Computed values

formula, symmetry, theory, remark, formation energy per atom [eV/atom]
Au2CuIn, P4/mmm, DFT (PBEsol), -, -0.09
Cu₅SnPb, P4/mmm, PBEsol+D3, doubtful: it includes the strain energy of another functional's geometry, 0.17
V₂CrGaO₆, R3, DFT (PBEsol), -, -2.14
SbIr₇, Fm3̄m, r²SCAN-L, doubtful: it includes the strain energy of another functional's geometry, 0.08
Au₇Ge, Fm3̄m, DFT (LDA), doubtful: it includes the strain energy of another functional's geometry, 0.05
Cs₄KCuO₂Te, P4/mmm, SevenNet-l3i5 (machine-learned potential), -, -1.05
SmMgPO, R3̄m, DFT (PBEsol), -, -1.85
SnZn₃S₂Se₂, Cmm2, DFT (r2SCAN), -, -0.67